DFT results

DFT-r2SCAN run on strontium zinc oxide SrZnO2 [Pna2_1, #33] finished: elastic stiffness constant C11 = 117 GPa, elastic stiffness constant C12 = 87.2 GPa, elastic stiffness constant C13 = 71.0 GPa, elastic stiffness constant C22 = 106 GPa, elastic stiffness constant C23 = 84.4 GPa, elastic stiffness constant C33 = 110 GPa
r2SCAN+rVV10 run on rock-salt LaAs [Fm-3m] finished: elastic stiffness constant C11 = 167 GPa, elastic stiffness constant C12 = 24.6 GPa, elastic stiffness constant C44 = 32.8 GPa
r2SCAN+U run on magnesium iron chromium oxide MgFe2Cr3O8 [Cm, #8] finished: elastic stiffness constant C11 = 284 GPa, elastic stiffness constant C12 = 134 GPa, elastic stiffness constant C13 = 129 GPa, elastic stiffness constant C22 = 307 GPa, elastic stiffness constant C23 = 123 GPa, elastic stiffness constant C33 = 312 GPa
DFT-r2SCAN run on Mg5Rh6Sb [Immm] finished: elastic stiffness constant C11 = 258 GPa, elastic stiffness constant C12 = 91.1 GPa, elastic stiffness constant C13 = 73.5 GPa, elastic stiffness constant C22 = 227 GPa, elastic stiffness constant C23 = 95.0 GPa, elastic stiffness constant C33 = 252 GPa